Calculated properties

Within HSE06 ΔSCF on r2SCAN+rVV10 geometries, an O atom (in a molecule with no bond to the surface; bonded to C and Si; one of 2 alike) of intact adsorbed (3-aminopropyl)triethoxysilane on low-cristobalite SiO2 (101) facet terminated by single silanols at 4.9/nm² (adsorbed at a surface density of 0.61 × 10¹⁴ per cm²) (remark: its lab check passed, but had no case like this) is found to have an O 1s binding energy (referenced to the vacuum level of the adsorbate-free surface, calibrated to one measured line) of 537.44 eV and an oxygen 1s core-electron binding energy shift (ΔCEBE) from the same level in the substrate of -0.51 eV. Within PBEsol on HSE06 geometries, the C_N-C_N complex in sinoite (disilicon dinitride oxide) (charge +1, spin 1/2, about C1 symmetry, nucleus: Si with 1 O at 1.59 Å, 1 N at 1.70 Å and 2 C at 1.82 to 1.84 Å, 1.82 Å from the atom with the most spin) (remark: this charge is never the stable one) is found to have an atomic spin population (Voronoi partitioning) of 0.021 electrons. the aqueous conversion of [In(C6H4N3)(H2O)5]²⁺ (octahedral, singlet, ligand bound by 1 ring N) to [In(C6H5N3)(OH)(H2O)4]²⁺ (octahedral, singlet, ligand bound by 1 ring N, protonated at ring N) (balanced by liquid water; ligand, in any protonation state: benzotriazole) was studied in ωB97M-V/SMD//B3LYP-D4 with 12 explicit outer waters and a learned potential's vibrations (remark: not checked against measurements; unsure by about 10 kJ/mol), where its standard Gibbs energy difference (products − reactants) at 25 °C equals 17.0 kJ mol⁻¹. an unsupported (010) nanosheet comprising 4 cationic layers of orthorhombic Pca21-Hf0.5Zr0.5O2 (clean slab, c as the polar axis, Hf layers alternating with Zr layers) was studied in HSE06 on r2SCAN+rVV10 geometries (remark: not checked against measurements), where its γ_surf (mean of both faces) equals 1.8 J m⁻², its energy above the bulk monoclinic (P21/c) polymorph equals 816.7 meV per cation, its energy of the parent bulk crystal relative to the bulk monoclinic (P21/c) phase equals 66.5 meV per cation and its absolute vacuum-level difference between the two surfaces equals 0.00 eV. Within optB88-vdW//rev-vdW-DF2, Al(CH3)3* → Al(CH3)2* + CH3* on Al-terminated θ-CuAl2(001) with 8.2 preadsorbed Cl atoms per nm² (slab cell with a surface area of 1.46 nm²) (remark: the same calculation in rev-vdW-DF2 missed its lab check on clean surfaces' barriers; the surface itself rearranges; the layer rearranges into a higher form than its reference, and a lower one may exist; any barrier to entering the layer is left out) is found to have an E_TS − E(gas-phase reactant) of -0.17 eV. the aqueous cleavage of the Ge-O bond of GeCl2(OH)-OGeH3 (a cluster model of GeO2) by acid hydrolysis with H3O⁺ (3 further explicit waters, etchant at 1 mol/L, associative path) was studied in PBE0-D3(BJ)/SMD//B3LYP-D4 (remark: this method missed its lab check), where its free energy of the product complex with respect to the isolated reactants at 25 °C equals 30.7 kJ mol⁻¹. Within rev-vdW-DF2, monatomic carbon adsorbed on the (100) facet of CoSi terminated by both Co and Si after adsorption of 12.8 silicon atoms per square nanometer (slab cell with a surface area of 1.17 nm²) (remark: the surface itself rearranges) is found to have a net charge of the adsorbed species by Bader analysis of -2.32 e, a work function shift upon adsorption of 0.05 eV and a highest-frequency harmonic mode of the adsorbate of 683 cm⁻¹. Within r2SCAN+rVV10, EtOH adsorbed on bare α-Al2O3(0001) (adsorbed without dissociation, 0.73/nm²) is found to have a ΔE_ads (negative means binding) of -1.76 eV. Within ωB97M-V//ωB97X-D3(BJ), the reaction InH2(PH3)(g) → InH(PH3)(g) + H(g) (remark: not checked against measurements) is found to have a BDE(0 K) of 1.59 eV. Interstitial Ta (Ta_i) diffusion in diamond cubic elemental silicon (Fd-3m, #227) (path: the lowest for long-range travel, charge 0) was studied in r2SCAN (remark: a change of spin could lower the barrier; this method missed its lab check), where its migration barrier at a hydrostatic volumetric strain of -1.5% equals 2.665 eV, its migration barrier at a hydrostatic volumetric strain of +1.5% equals 2.408 eV, its activation energy for migration in the most favorable orientation, (001) biaxial strain of +2% equals 2.205 eV, its E_m under [110] uniaxial stress at -1% strain (most favourable orientation) equals 2.542 eV and its E_m under [110] uniaxial stress at +1% strain (most favourable orientation) equals 2.447 eV. the gas-phase reaction BEt3 + HF → BEt2F + C2H6 was studied in ωB97M-V//PBE0-D3(BJ) (remark: not checked against measurements; the barrier from the reactants' complex may be much higher), where its one-step activation enthalpy at 298 K relative to the separated reactants equals 73.1 kJ mol⁻¹, its one-step free-energy barrier at T = 298 K and p = 1 bar, measured from the isolated reactants equals 116 kJ mol⁻¹, its one-step free-energy barrier at T = 500 K and p = 1 bar, measured from the isolated reactants equals 144 kJ mol⁻¹ and its one-step free-energy barrier at T = 700 K and p = 1 bar, measured from the isolated reactants equals 173 kJ mol⁻¹. Within PBEsol + Landauer transport, the bcc Mo(110) / 7 atomic planes of hcp Ru(0001) / bcc Mo(110) junction (listed from the bottom up, matched at 14:15:14 surface cells, strained by up to 1.8%, each crystal's close-packed rows turned from the last one's by 11° then 11°) (remark: the same calculation in r2SCAN missed its lab check on sharp joins of pure metals; an idealized interface) is found to have an areal resistance of 1.44 fΩ m², a mean probability of electron backscattering at the interface of 63.5 % and an area-normalised Landauer conductance, G/A of 0.4418 ×10¹⁵ S/m².